Simulation summary

| Compound | Space group | Functional | Remark | Result |
|---|---|---|---|---|
| rhombohedral Li₄Sc₃US₈ | #166 | r²SCAN | - | volume 18.8 Å³ per atom |
| monoclinic Ba₂Zn₂Sb₃ | #12 | r²SCAN+rVV10 | - | bulk modulus 42 GPa |
| cubic BaCo₄As₁₂ | #204 | r²SCAN | - | net moment 0.12 μB per atom |
| monoclinic Ba₂CuSb₂ | #12 | r²SCAN+rVV10 | - | bulk over shear modulus 1.62; longitudinal sound speed 3.59 km/s; transverse sound speed 2.09 km/s; mean sound speed 2.32 km/s; Debye temperature 216 K; minimum lattice thermal conductivity 0.42 W/(m K) |
| trigonal YBiRuO₆ | #163 | r²SCAN | - | sizes of spin moments (with spin-orbit coupling, Ru) 1.26 μB; net spin moment (with spin-orbit coupling) 2.09 μB per formula unit |
| Rb2MgTiS4 | I-4 | r²SCAN+rVV10 | - | quadrupole coupling size (Ti) 15.1 MHz; highest NQR line (Ti) 3.23 MHz; field gradient Vzz (S) 1.88 ×10²¹ V/m²; field gradient's asymmetry (S) 0.68; quadrupole coupling size (S) 3.15 MHz; highest NQR line (S) 1.69 MHz |
| tetragonal Y₅ZrZn₄ | #123 | r²SCAN | - | shear modulus 33.0 GPa; Young's modulus 84.0 GPa; Poisson ratio 0.27; density 5.57 g/cm³; hydrostatic bulk modulus 62.0 GPa; universal anisotropy index 0.86 |
| monoclinic Mg₃MnO₂(BO₃)₂ | #12 | HSE06 | - | theoretical least direct gap 2.87 eV |
| tetragonal Nb₆FeRh | #139 | r²SCAN | - | plasma frequency 4.11 eV; rms Fermi velocity 3.64 ×10⁵ m/s; resistivity times mean free path 12.6 ×10⁻¹⁶ Ω m²; lowest plasma frequency 3.38 eV; highest plasma frequency 4.44 eV; resistivity times mean free path along best axis 11.1 ×10⁻¹⁶ Ω m² |
| monoclinic Sr₃Pd₂Si₄ | #12 | r²SCAN | metallic, and in good metals electrons carry most of the heat | bulk over shear modulus 1.79; longitudinal sound speed 5.15 km/s; transverse sound speed 2.92 km/s; mean sound speed 3.24 km/s; Debye temperature 338 K; minimum lattice thermal conductivity 0.75 W/(m K) |
| triclinic SrAl₂(SeO₃)₄ | #2 | r²SCAN+SOC | - | valence spin splitting 0.00 meV; valence spin splitting coefficient α 0.00 eV Å; conduction spin splitting 0.00 meV; conduction spin splitting coefficient α 0.00 eV Å |
| KNiAs | C2/m | r²SCAN+rVV10 | - | interband ε2 (0.5 eV) 18; interband ε2 (0.75 eV) 46; interband ε2 (1 eV) 20; interband ε2 (1.25 eV) 7.9; interband ε2 (1.5 eV) 5.4; interband ε2 (2 eV) 2.7 |